First-principles data

* Rb₂Cd₃SnAs₄ (Cm, No. 8): r²SCAN+rVV10 atomic volume 28.8 Å3/atom